First-principles data

According to HISS, an O dangling bond (backed by one Al and one H) with Cl in place of the O near the interface of amorphous Al2O3 on monolayer WSe2 (0.8 Å into the amorphous Al2O3 from interface 2) (remark: one site in one model; not checked against measurements) has a passivation reaction energy (negative if exothermic) exchanging atoms with Cl2 molecules and O2 molecules (Fermi level at mid-gap of monolayer WSe2) of 0.98 eV.